When the S primary knock-on atom (PKA) in MoS$_{2}$ (2H, PKA with 3 Mo neighbours, 150 atoms, T = 0 K, r2SCAN+rVV10 lattice, ≈3° from the reverse of one bond vector, 98° from the closest bond vector, θ$_{c}$ = 133°, passing 0.2 Å from the S atom 4.8 Å ahead, one run with E$_{PKA}$ = 9.09 eV) is calculated with r²SCAN molecular dynamics, the number of vacant Mo sites left is 0.00, the number of vacant S sites left is 1, the number of atoms left out of place (interstitial, shifted or on another element's site) is 1, the number of atoms that took a like atom's site is 0.00 and the final distance of the struck atom from its site is 4.2 Å.